Task: estimate the HSE result for a nearest-neighbor $\mathrm{Li_{i}}$–$\mathrm{C_{O}}$ pair in baddeleyite-type HfO$_2$ (energetically preferred configuration in each charge state) (remark: not checked against measurements).
Answer: relaxation volume (charge 0) 7.1 Å³

Task: estimate the HSE result for interstitial Cu in HfZrO4 (Pc) (an ordered alloy, in the lowest form on its migration path) (remark: a rival form or path lies close; not checked against measurements).
Answer: relaxation volume (charge +2, Fermi level at the valence band top) 12.0 Å³ and relaxation volume (charge +2, Fermi level at the conduction band bottom) 15.5 Å³

Task: estimate the r²SCAN result for a nearest-neighbor $\mathrm{V_{Zn}}$–$\mathrm{Ca_{Zn}}$ pair in wurtzite ZnO (P6$_3$mc) (in the lowest-lying minimum on its diffusion path) (remark: a rival form or path lies close; not checked against measurements).
Answer: relaxation volume (charge -2, Fermi level at the valence band top) 5.6 Å³ and relaxation volume (charge -2, Fermi level at the conduction band bottom) 2.3 Å³

Task: estimate the r²SCAN result for a nearest-neighbor $\mathrm{O_{C}}$–$\mathrm{B_{Si}}$ pair in 4H-SiC (energetically preferred configuration in each charge state) (remark: not checked against measurements).
Answer: relaxation volume (charge 0) -5.5 Å³, slope of the formation energy with tensile biaxial strain in the (001) plane (charge 0) 80 meV/%, slope of the formation energy with tensile strain under uniaxial stress along [100] (charge 0, minimum over orientations) -14 meV/% and slope of the formation energy with tensile strain under uniaxial stress along [100] (charge 0, maximum over orientations) 125 meV/%

Q: What does HSE give for the point defect $\mathrm{V_{O}}$ in anatase (TiO$_2$) (energetically preferred configuration in each charge state) (remark: not checked against measurements)?
A: The relaxation volume (charge +2, Fermi level at the valence band top) is 9.8 Å³, the relaxation volume (charge +2, Fermi level at the conduction band bottom) is 9.4 Å³, the slope of the formation energy with tensile biaxial strain in the (001) plane (charge +2, Fermi level at the valence band top) is -59 meV/%, the slope of the formation energy with tensile strain under uniaxial stress along [100] (charge +2, Fermi level at the valence band top, minimum over orientations) is -108 meV/% and the slope of the formation energy with tensile strain under uniaxial stress along [100] (charge +2, Fermi level at the valence band top, maximum over orientations) is 61 meV/%.

Task: estimate the r²SCAN result for off-center S on Ti's site in TiSi2 (Fddd) (with a the shortest axis and c the longest).
Answer: relaxation volume (192-site supercell) 8.4 Å³, distance from the defect atom to the nearest Si atom 2.22 Å, displacement of the S defect atom from the center of its site 0.98 Å and Bader charge of the S defect atom -1.44 e

Task: estimate the GGA-PBEsol result for Sn on Ga's site next to a vacancy of Ga in wurtzite GaN (P63mc) (in the lowest form on its migration path) (remark: a rival form or path lies close; not checked against measurements).
Answer: relaxation volume (charge -2, Fermi level at the valence band top) 8.5 Å³ and relaxation volume (charge -2, Fermi level at the conduction band bottom) -2.7 Å³

Task: estimate the r²SCAN result for Co on B's site in cubic BAs (F-43m) (in its lowest form at each charge) (remark: not checked against measurements).
Answer: relaxation volume (charge 0) 10.4 Å³, slope of the formation energy with tensile biaxial strain in the (001) plane (charge 0, minimum over orientations) -224 meV/%, slope of the formation energy with tensile biaxial strain in the (001) plane (charge 0, maximum over orientations) -99 meV/%, slope of the formation energy with tensile strain under uniaxial stress along [110] (charge 0, minimum over orientations) -110 meV/% and slope of the formation energy with tensile strain under uniaxial stress along [110] (charge 0, maximum over orientations) -48 meV/%

Task: estimate the DD-r2SCAN result for W on In's site next to a vacancy of Zn in InGaZnO4 (P2/m) (with its cations ordered, in its lowest form at each charge) (remark: not checked against measurements).
Answer: relaxation volume (charge +1, Fermi level at the valence band top) -3.2 Å³, relaxation volume (charge +1, Fermi level at the conduction band bottom) 0.5 Å³, slope of the formation energy with tensile biaxial strain in the (001) plane (charge +1, Fermi level at the valence band top) 95 meV/% and slope of the formation energy with tensile strain under uniaxial stress along [100] (charge +1, Fermi level at the valence band top) -16 meV/%

Task: estimate the r²SCAN result for a nearest-neighbor $\mathrm{N_{Si}}$–$\mathrm{Ga_{Si}}$ pair in diamond cubic Si (Fd-3m) (energetically preferred configuration in each charge state).
Answer: relaxation volume (charge 0) -17.9 Å³, slope of the formation energy with tensile biaxial strain in the (001) plane (charge 0) 137 meV/%, slope of the formation energy with tensile strain under uniaxial stress along [110] (charge 0, minimum over orientations) 38 meV/% and slope of the formation energy with tensile strain under uniaxial stress along [110] (charge 0, maximum over orientations) 90 meV/%

Q: What does r²SCAN give for one F atom captured by the Ti monovacancy in TiAl$_3$ (I4/mmm) (nearest neighbors of F: 3 Al) (remark: rough, from a coarse k-mesh)?
A: The relaxation volume is 2.2 Å³.

Q: What does RPBE give for the point defect $\mathrm{Pt_{Al}}$ in Al (Fm-3m) (remark: the same calculation in PBEsol missed its lab check)?
A: The relaxation volume is -6.7 Å³, the slope of the formation energy with tensile biaxial strain in the (111) plane is 34 meV/% and the slope of the formation energy with tensile strain under uniaxial stress along [100] is 9 meV/%.

Q: What does DD-r2SCAN give for the point defect $\mathrm{N_{O}}$ in periclase (MgO) (energetically preferred configuration in each charge state) (remark: not checked against measurements)?
A: The relaxation volume (charge 0) is 3.1 Å³.

Task: estimate the HSE result for the point defect $\mathrm{N_{O}}$ in α-Al$_2$O$_3$ (R-3c) (energetically preferred configuration in each charge state) (remark: the spin is unsure; not checked against measurements).
Answer: relaxation volume (charge +1, Fermi level at the valence band top) 3.7 Å³, relaxation volume (charge +1, Fermi level at the conduction band bottom) 11.9 Å³, slope of the formation energy with tensile biaxial strain in the (001) plane (charge +1, Fermi level at the valence band top) -70 meV/%, slope of the formation energy with tensile strain under uniaxial stress along [100] (charge +1, Fermi level at the valence band top, minimum over orientations) -47 meV/% and slope of the formation energy with tensile strain under uniaxial stress along [100] (charge +1, Fermi level at the valence band top, maximum over orientations) -5 meV/%

Task: estimate the r²SCAN result for As on Si's site next to interstitial O in α-quartz SiO2 (P3221) (in its lowest form at each charge) (remark: not checked against measurements).
Answer: relaxation volume (charge +1, Fermi level at the valence band top) 11.9 Å³, relaxation volume (charge +1, Fermi level at the conduction band bottom) 26.8 Å³, slope of the formation energy with tensile biaxial strain in the (001) plane (charge +1, Fermi level at the valence band top) -9 meV/%, slope of the formation energy with tensile strain under uniaxial stress along [100] (charge +1, Fermi level at the valence band top, minimum over orientations) -10 meV/% and slope of the formation energy with tensile strain under uniaxial stress along [100] (charge +1, Fermi level at the valence band top, maximum over orientations) 1 meV/%

Task: estimate the r²SCAN result for the point defect $\mathrm{Br_{O}}$ in bixbyite In$_2$O$_3$ (Ia-3) (energetically preferred configuration in each charge state) (remark: not checked against measurements).
Answer: relaxation volume (charge +3, Fermi level at the valence band top) 21.0 Å³, relaxation volume (charge +3, Fermi level at the conduction band bottom) 37.2 Å³, slope of the formation energy with tensile biaxial strain in the (001) plane (charge +3, Fermi level at the valence band top, minimum over orientations) -279 meV/%, slope of the formation energy with tensile biaxial strain in the (001) plane (charge +3, Fermi level at the valence band top, maximum over orientations) -134 meV/%, slope of the formation energy with tensile strain under uniaxial stress along [110] (charge +3, Fermi level at the valence band top, minimum over orientations) -96 meV/% and slope of the formation energy with tensile strain under uniaxial stress along [110] (charge +3, Fermi level at the valence band top, maximum over orientations) -21 meV/%